We ran GGA-PBE on a neutral strontium-site vacancy in Li2SrHfGe2 in No. 189 (36-atom simulation cell) (remark: doubtful: the moment doesn't fit the electron count, so bands are partly filled on this k-mesh) and found that its calculated gap between filled and empty levels is 0.000 eV.

We ran LDA on a neutral P-on-Os antisite in marcasite-type OsP2 in Pnnm (24-atom cell) and found that its calculated gap between filled and empty levels is 0.000 eV.

When a neutral germanium antisite on the tin site (next to 3 Ge and 1 Sn) in SnGe2 in No. 187 (36-atom simulation cell) is calculated with GGA-PBE, the calculated gap between filled and empty levels is 0.000 eV.

We ran WC on zinc on the gallium site (site 2 of 2) in InGa2As3 in No. 156 (1 in every 8 substituted) and found that its calculated gap between filled and empty levels is 0.000 eV.

When F substituting for O in HfO2 in P42/nmc (25% F) is calculated with GGA-PBEsol, the calculated gap between filled and empty levels is 0.000 eV.

When Ga substituting for Si (site 1 of 10) in GeSi5 in Pm (5% Ga) is calculated with GGA-PBEsol, the calculated gap between filled and empty levels is 0.000 eV.

When antimony on the selenium site in ordered Mg0.5Cd0.5S0.75Se0.25 in No. 65 (1-in-4 doping, with -1% equibiaxial strain parallel to (010), a {001} plane of the underlying tetragonal lattice) is calculated with HSE, the calculated gap between filled and empty levels is 0.000 eV, the net spin moment of the cell is 1.006 μB and the largest spin moment on one atom is 0.280 μB.

When a neutral Ga vacancy in Cu2InGaO4 in P-3m1 (32-atom cell) is calculated with HSE, the calculated gap between filled and empty levels is 0.000 eV, the net spin moment of the cell is 3 μB and the largest spin moment on one atom is 0.280 μB.

We ran LDA on gallium on the aluminum site (4-fold site) in Al2NP in No. 160 (1 in every 14 substituted) and found that its calculated gap between filled and empty levels is 0.000 eV.

When a neutral carbon-site vacancy (site 1 of 2) in Si4CGe3 in No. 6 (32-atom simulation cell) is calculated with PW91, the calculated gap between filled and empty levels is 0.000 eV.

When PtPdTe4 in No. 14 is calculated with r²SCAN, the calculated gap between filled and empty levels is 0.000 eV.

When bromine on the tellurium site in a sheet of HfSeTe (1 in every 12 substituted) is calculated with GGA-PBEsol, the calculated gap between filled and empty levels is 0.000 eV.

We ran GGA-PBE on bismuth on the molybdenum site in ordered W0.5Mo0.5Te2 in No. 164 (dopant: Bi, 25%) and found that its calculated gap between filled and empty levels is 0.000 eV.

We ran HSE06+D3(BJ)-ATM on Ge substituting for Ga (next to 3 As and 1 Sb) in In2GaSbAs2 in P3m1 (1 in 6) and found that its calculated gap between filled and empty levels is 0.000 eV.

We ran LDA on nitrogen on the phosphorus site (site 2 of 2) in ordered GaP0.4As0.6 in No. 160 (1 in every 8 substituted) and found that its calculated gap between filled and empty levels is 0.000 eV.

When a neutral arsenic antisite on the antimony site (site 3 of 5) in Ga3Al3AsSb5 in No. 1 (24-atom simulation cell) is calculated with PBE+D3(BJ), the calculated gap between filled and empty levels is 0.086 eV.

When CaMgSi in No. 62 is calculated with r²SCAN, the calculated gap between filled and empty levels is 0.085 eV.

We ran GGA-PBEsol on germanium on the gallium site in Ga4AsN3 in No. 215 (1 in every 16 substituted) and found that its calculated gap between filled and empty levels is 0.000 eV.

When a neutral antimony antisite on the indium site (site 2 of 3) in ordered In0.6Al0.4As0.4Sb0.6 in No. 44 (30-atom simulation cell) is calculated with r²SCAN (remark: doubtful), the calculated gap between filled and empty levels is 0.158 eV.

We ran PBE+D4 on oxygen on the carbon site in SiC in No. 12 (1 in every 14 substituted) and found that its calculated gap between filled and empty levels is 0.000 eV.

We ran HSE on Ga3Al3PSb5 in P3m1 and found that its calculated gap between filled and empty levels is 0.085 eV.

We ran GGA-PBE on silicon on the indium site (site 3 of 6) in In3As2Sb in No. 6 (1 in every 12 substituted) and found that its calculated gap between filled and empty levels is 0.000 eV.

When phosphorus on the sulfur site in O3-type NaCrS2 (dopant: P, 25%) is calculated with GGA-PBEsol (remark: doubtful: the moment doesn't fit the electron count, so bands are partly filled on this k-mesh), the calculated gap between filled and empty levels is 0.000 eV.

When ordered Cd0.5Zn0.5Se0.5Te0.5 in No. 156 is calculated with LDA, the calculated gap between filled and empty levels is 0.050 eV.

When a neutral tellurium antisite on the bismuth site in ordered BiSbSe1.5Te1.5 in No. 2 (30-atom simulation cell) is calculated with PBE+D3(BJ), the calculated gap between filled and empty levels is 0.000 eV.

When a neutral Sb-on-As antisite in BiSbAs2O10 in P-1 (28-atom cell) is calculated with GGA-PBE, the calculated gap between filled and empty levels is 1.085 eV.

We ran PBE+D3(BJ) on a neutral tellurium antisite on the copper site in ordered Rb0.5Li0.5CuTe in No. 164 (24-atom simulation cell) (remark: doubtful: the moment doesn't fit the electron count, so bands are partly filled on this k-mesh) and found that its calculated gap between filled and empty levels is 0.000 eV.

When titanium on the tin site (next to 6 S) in ordered SnS1.5Se0.5 in No. 156 ((0001)-oriented, in-plane biaxial strain of +1%, 1 of 8 sites doped) is calculated with PBE+D3(BJ), the calculated gap between filled and empty levels is 0.126 eV.

We ran HSEsol on P substituting for Si (next to 4 Si) in SnSi3 in P-3m1 (1 in 24) and found that its calculated gap between filled and empty levels is 0.000 eV.

When chlorine on the selenium site (site 4 of 5) in ordered W0.5Mo0.5Se1.25Te0.75 in No. 156 (1 in every 15 substituted) is calculated with rev-vdW-DF2, the calculated gap between filled and empty levels is 0.000 eV.

When a neutral germanium vacancy (site 1 of 2) in 4H-Ge (32-atom supercell at -3% (0001) epitaxial strain) is calculated with GFN1-xTB (tight binding), the calculated gap between filled and empty levels is 0.000 eV.

When a neutral molybdenum-site vacancy (next to 6 Se) in ordered MoS0.5Se1.5 in No. 156 (24-atom simulation cell) is calculated with r2SCAN+D3(BJ), the calculated gap between filled and empty levels is 0.000 eV.